First-principles data

Compound, Symmetry, Functional, Result
hexagonal Ga5InSr3Ba2, P-6m2, r2SCAN meta-GGA, real part of the dielectric function at 633 nm 0.85; imaginary dielectric function ε2(633 nm) 15
orthorhombic AlCo2ZrSc, Imm2, r2SCAN meta-GGA, N_3d(EF) of Sc in states/(eV·Sc atom) 0.46; N_4d(EF) of Zr in states/(eV·Zr atom) 0.65; N_3d(EF) of Co in states/(eV·Co atom) 0.38; N_3p(EF) of Al in states/(eV·Al atom) 0.38
monoclinic NHS2O4Cl2, P2_1/c, r2SCAN+rVV10, conduction-band effective mass 1.70 mₑ
triclinic AlFeMg2KSi3O12, P1, r2SCAN+U, conduction-band effective mass 26.00 mₑ
Rb2ThO3, C2/m, r2SCAN meta-GGA, nearest-neighbour bond length d(Th–O) 2.36 Å; nearest-neighbour bond length d(Rb–O) 2.75 Å
tetragonal Sn4In3AgBa2, P-4m2, r2SCAN meta-GGA, calculated electronic band gap Eg with SOC included 0.00 eV
orthorhombic NiTaSe3, Ama2, r2SCAN+rVV10, real part of the dielectric function at 633 nm 5.5; imaginary dielectric function ε2(633 nm) 11
rhombohedral PaInMg2O6, R3, r2SCAN meta-GGA, m* of holes parallel to the (001) plane 1.7 mₑ; hole effective mass along the c axis 2.5 mₑ
monoclinic Al6Zn2Mg, C2/m, r2SCAN meta-GGA, reflectance at 450 nm 88 %; reflectance at 550 nm 87 %; reflectance at 633 nm 84 %; reflectance at 650 nm 83 %
orthorhombic Sn2SrSe4, I222, r2SCAN+rVV10, principal component of the electric field gradient at the strontium site -3.23 ×10²¹ V/m²; asymmetry parameter η of the Sr EFG tensor 0.58; magnitude of the Sr quadrupole coupling constant 23.8 MHz; position of the highest-frequency peak in the strontium NQR spectrum 3.86 MHz; principal component of the electric field gradient at the selenium site 27.3 ×10²¹ V/m²; asymmetry parameter η of the Se EFG tensor 0.82
hexagonal InPdLu, P-62m, r2SCAN meta-GGA, hyperbolic window width 0.00 eV; average interband ε₂ between 800 and 2500 nm 28
CuRhVS4, Imma, HSE06 hybrid DFT, calculated Eg 0.00 eV